Simulation summary

Task: estimate the RPBE on r²SCAN geometries result for Cu diffusion via vacancies in zirconium carbide ZrC (Fm-3m) (on C's site, paired with a vacancy of C) (remark: not checked against measurements).
Answer: solute-vacancy binding energy (positive if they attract) 0.12 eV